Computed values

PbCeTeO6 in P-31c was studied in r2SCAN, where its electron effective mass for density of states calculations equals 34 m0, its conduction-band effective DOS at 300 K equals 5.1e+21 per cm³, its energy distance from the lowest conduction band to the next equals 0.00 eV, its m_h equals 0.84 m0, its m_h* (DOS) equals 0.81 m0 and its effective density of states in the valence band at 300 K equals 1.8e+19 per cm³.
LiSr2RuN4 in P21/m was studied in r2SCAN, where its electron effective mass for density of states calculations equals 9.5 m0, its conduction-band effective DOS at 300 K equals 7.3e+20 per cm³, its E(next same-spin CB) − E(lowest CB) equals 0.00 eV, its m_h equals 4.1 m0, its m_h* (DOS) equals 10 m0 and its effective density of states in the valence band at 300 K equals 8.5e+20 per cm³.
SmBi3S6 in P21/m was studied in r2SCAN+rVV10, where its electron effective mass for density of states calculations equals 0.95 m0, its conduction-band effective DOS at 300 K equals 2.3e+19 per cm³, its energy distance from the lowest conduction band to the next equals 0.40 eV, its m_h equals 1.1 m0, its m_h* (DOS) equals 1.3 m0 and its effective density of states in the valence band at 300 K equals 3.9e+19 per cm³.
Within r2SCAN+rVV10, C12H11Cl2MnN5O in Cc is found to have an electron effective mass for density of states calculations of 2.3 m0, a conduction-band effective DOS at 300 K of 9e+19 per cm³, an E(next same-spin CB) − E(lowest CB) of 0.00 eV, a separation between the spin-up and spin-down conduction band minima of 0.15 eV, a m_h of 19 m0 and a m_h* (DOS) of 11 m0.
CsAgTc2O8 in C2/m was studied in r2SCAN, where its electron effective mass for density of states calculations equals 6.8 m0, its conduction-band effective DOS at 300 K equals 4.5e+20 per cm³, its energy distance from the lowest conduction band to the next equals 0.05 eV, its m_h equals 6.6 m0, its m_h* (DOS) equals 11 m0 and its effective density of states in the valence band at 300 K equals 9.4e+20 per cm³.
MnV4O12 in P1 was studied in r2SCAN+U, where its electron effective mass for density of states calculations equals 7.0 m0, its conduction-band effective DOS at 300 K equals 4.7e+20 per cm³, its E(next same-spin CB) − E(lowest CB) equals 0.06 eV, its m_h equals 12 m0, its m_h* (DOS) equals 13 m0 and its effective density of states in the valence band at 300 K equals 1.2e+21 per cm³.
RbCuIn2Br8 in R-3 was studied in r2SCAN+rVV10, where its electron effective mass for density of states calculations equals 0.39 m0, its conduction-band effective DOS at 300 K equals 6.1e+18 per cm³, its energy distance from the lowest conduction band to the next equals 0.61 eV, its m_h equals 17 m0, its m_h* (DOS) equals 17 m0 and its effective density of states in the valence band at 300 K equals 1.8e+21 per cm³.
Within r2SCAN+rVV10, C24H18CuN8O2 in P-1 is found to have an electron effective mass for density of states calculations of 11 m0, a conduction-band effective DOS at 300 K of 9.7e+20 per cm³, an E(next same-spin CB) − E(lowest CB) of 0.10 eV, a m_h of 41 m0, a m_h* (DOS) of 11 m0 and an effective density of states in the valence band at 300 K of 9.3e+20 per cm³.
Sr2CaBr6 in P42/mnm was studied in r2SCAN+rVV10, where its electron effective mass for density of states calculations equals 0.38 m0, its conduction-band effective DOS at 300 K equals 5.9e+18 per cm³, its energy distance from the lowest conduction band to the next equals 0.14 eV, its m_h equals 2.1 m0, its m_h* (DOS) equals 2.0 m0 and its effective density of states in the valence band at 300 K equals 7e+19 per cm³.
Within r2SCAN+rVV10, CsZnCl3 in C2/m is found to have an electron effective mass for density of states calculations of 0.45 m0, a conduction-band effective DOS at 300 K of 7.5e+18 per cm³, an energy distance from the lowest conduction band to the next of 1.18 eV, a m_h of 2.4 m0, a m_h* (DOS) of 3.3 m0 and an effective density of states in the valence band at 300 K of 1.5e+20 per cm³.
Ba2ErInS5 in Cmc21 was studied in r2SCAN+rVV10, where its electron effective mass for density of states calculations equals 0.36 m0, its conduction-band effective DOS at 300 K equals 5.5e+18 per cm³, its energy distance from the lowest conduction band to the next equals 0.31 eV, its m_h equals 1.5 m0, its m_h* (DOS) equals 1.7 m0 and its effective density of states in the valence band at 300 K equals 5.8e+19 per cm³.
Within r2SCAN+rVV10, C16H12N2O2 in P-1 is found to have an electron effective mass for density of states calculations of 2.8 m0, a conduction-band effective DOS at 300 K of 1.2e+20 per cm³, an energy distance from the lowest conduction band to the next of 0.35 eV, a m_h of 4.2 m0, a m_h* (DOS) of 7.2 m0 and an effective density of states in the valence band at 300 K of 4.8e+20 per cm³.